clean rutile TiO2 (110) surface, ordered monolayer of the sulfonic acid C18H38O3S (R-SO3H → RSO3* + H*, R = octadecyl, H* on a surface anion), packing density 3.49 molecules/nm², 2 per supercell by BEEF-vdW on rev-vdW-DF2 geometries (remark: not checked against measurements; sensitive to the slab's thickness) -> reaction energy per molecule (from the uncoated surface and the gas, negative if favourable) -2.66 eV
clean Rh(111) single-crystal surface, ordered monolayer of the carboxylic acid C12H22O2 (R-COOH → RCOO* + ½ H2, R = undec-10-enyl), packing density 4.02 molecules/nm², 1 per supercell by rev-vdW-DF2 (remark: not checked against measurements) -> reaction energy per molecule (from the uncoated surface and the gas, negative if favourable) -1.64 eV, reaction energy per area (from the uncoated surface and the gas, negative if favourable) -6.6 eV/nm², work function of the uncoated surface 5.47 eV
clean Ni(111) single-crystal surface, ordered monolayer of the amine C12H27N (R-NH2 → RNH2*, R = dodecyl), packing density 5.5 molecules/nm², 2 per supercell by rev-vdW-DF2 (remark: not checked against measurements) -> reaction energy per molecule (from the uncoated surface and the gas, negative if favourable) -1.67 eV, reaction energy per area (from the uncoated surface and the gas, negative if favourable) -9.2 eV/nm², work function of the uncoated surface 5.37 eV
clean Au(111) single-crystal surface, ordered monolayer of the amine C6H7N (R-NH2 → RNH2*, R = phenyl), packing density 3.92 molecules/nm², 2 per supercell by r2SCAN+rVV10 on rev-vdW-DF2 geometries (remark: not checked against measurements; without the herringbone reconstruction; not every molecule is bonded to the surface) -> reaction energy per molecule (from the uncoated surface and the gas, negative if favourable) -1.02 eV
bare La2O3(0001) in its hexagonal polymorph, ordered monolayer of the amine C8H19N (R-NH2 → RNH2*, R = octyl), packing density 4.99 molecules/nm², 2 per supercell by rev-vdW-DF2 (remark: not checked against measurements) -> reaction energy per molecule (from the uncoated surface and the gas, negative if favourable) -1.01 eV, reaction energy per area (from the uncoated surface and the gas, negative if favourable) -5.0 eV/nm²
adsorbate-free monoclinic ZrO2(001) surface, ordered monolayer of the phosphonic acid C6H7O3P (R-PO(OH)2 → RPO3H* + H*, R = phenyl, H* on a surface anion), packing density 3.73 molecules/nm², 1 per supercell by BEEF-vdW on rev-vdW-DF2 geometries (remark: not checked against measurements; the surface may rebuild to a lower form; includes a rearrangement of the surface) -> reaction energy per molecule (from the uncoated surface and the gas, negative if favourable) -2.56 eV
bare β-Ga2O3(010), ordered monolayer of the thiol C12H26S (R-SH → RS* + H*, R = dodecyl, H* on a surface anion), 1.46 molecules per nm², 1 per cell by optB88-vdW on rev-vdW-DF2 geometries (remark: not checked against measurements; the uncoated surface has a lower, rebuilt form) -> reaction energy per molecule (from the uncoated surface and the gas, negative if favourable) -4.12 eV
uncoated NiAl(110) substrate, ordered monolayer of the thiol C6HF5S (R-SH → RS* + ½ H2, R = pentafluorophenyl), packing density 4.33 molecules/nm², 2 per supercell by rev-vdW-DF2 (remark: not checked against measurements) -> reaction energy per molecule (from the uncoated surface and the gas, negative if favourable) -1.25 eV, reaction energy per area (from the uncoated surface and the gas, negative if favourable) -5.4 eV/nm², work function of the uncoated surface 4.92 eV
bare tetragonal SrTiO3(001), TiO2-ended, ordered monolayer of the phosphonic acid C8H19O3P (R-PO(OH)2 → RPO3H* + H*, R = octyl, H* on a surface anion), 2.2 molecules per nm², 2 per cell by optB88-vdW on rev-vdW-DF2 geometries (remark: not checked against measurements) -> reaction energy per molecule (from the uncoated surface and the gas, negative if favourable) -3.87 eV
uncoated MgO(100) substrate, ordered monolayer of the thiol C18H38S (R-SH → RS* + H*, R = octadecyl, H* on a surface anion), packing density 4.55 molecules/nm², 2 per supercell by optB88-vdW on rev-vdW-DF2 geometries (remark: not checked against measurements; protons moved, so the layer isn't quite the equation's product) -> reaction energy per molecule (from the uncoated surface and the gas, negative if favourable) -2.69 eV
bare rutile SnO2(110), ordered monolayer of the thiol C12H10S (R-SH → RS* + H*, R = biphenyl-4-yl, H* on a surface anion), 2.33 molecules per nm², 1 per cell by r2SCAN+rVV10 on rev-vdW-DF2 geometries (remark: not checked against measurements; sensitive to the slab's thickness) -> reaction energy per molecule (from the uncoated surface and the gas, negative if favourable) -2.87 eV
clean Mo(110) single-crystal surface, ordered monolayer of the sulfonic acid C6H6O3S (R-SO3H → RSO3* + ½ H2, R = phenyl), packing density 3.58 molecules/nm², 1 per supercell by BEEF-vdW on rev-vdW-DF2 geometries (remark: not checked against measurements) -> reaction energy per molecule (from the uncoated surface and the gas, negative if favourable) -2.38 eV, work function of the uncoated surface 4.79 eV
clean Ag(111) single-crystal surface, ordered monolayer of the carboxylic acid C13H10O2 (R-COOH → RCOO* + ½ H2, R = biphenyl-4-yl), packing density 3.97 molecules/nm², 2 per supercell by BEEF-vdW on rev-vdW-DF2 geometries (remark: not checked against measurements) -> reaction energy per molecule (from the uncoated surface and the gas, negative if favourable) -0.57 eV, work function of the uncoated surface 4.64 eV
uncoated GaN(10-10) substrate, ordered monolayer of the carboxylic acid C11H5F17O2 (R-COOH → RCOO* + H*, R = 1H,1H,2H,2H-perfluorodecyl, H* on a surface anion), packing density 3.04 molecules/nm², 1 per supercell by r2SCAN+rVV10 on rev-vdW-DF2 geometries (remark: not checked against measurements) -> reaction energy per molecule (from the uncoated surface and the gas, negative if favourable) -4.67 eV
clean Pt(111) single-crystal surface, ordered monolayer of the alcohol C4H10O (R-OH → RO* + ½ H2, R = butyl), packing density 4.28 molecules/nm², 2 per supercell by r2SCAN+rVV10 on rev-vdW-DF2 geometries (remark: not checked against measurements) -> reaction energy per molecule (from the uncoated surface and the gas, negative if favourable) 0.04 eV, work function of the uncoated surface 5.84 eV
bare Cu(110), ordered monolayer of the amine C10H6F17N (R-NH2 → RNH2*, R = 1H,1H,2H,2H-perfluorodecyl), 3.72 molecules per nm², 2 per cell by rev-vdW-DF2 (remark: not checked against measurements; a thicker slab binds a little more weakly) -> reaction energy per molecule (from the uncoated surface and the gas, negative if favourable) -1.56 eV, reaction energy per area (from the uncoated surface and the gas, negative if favourable) -5.8 eV/nm²
uncoated wurtzite-phase ZnO (10-10), ordered monolayer of the thiol C11H24OS (R-SH → RS* + H*, R = 11-hydroxyundecyl, H* on a surface anion), packing density 3.98 molecules/nm², 2 per supercell by BEEF-vdW on rev-vdW-DF2 geometries (remark: not checked against measurements) -> reaction energy per molecule (from the uncoated surface and the gas, negative if favourable) -2.34 eV
4H-SiC(0001), with one OH on each top Si atom, ordered monolayer of the aminosilane C15H35NSi (O-H* + R-SiMe2(NMe2) → O-SiMe2R* + HNMe2, R = undecyl), packing density 3.05 molecules/nm², 1 per supercell by BEEF-vdW on rev-vdW-DF2 geometries (remark: not checked against measurements; on the hexagonally stacked one of this polytype's two terraces; the reference surface relaxed to a lower form) -> reaction energy per molecule (from the uncoated surface and the gas, negative if favourable) -0.52 eV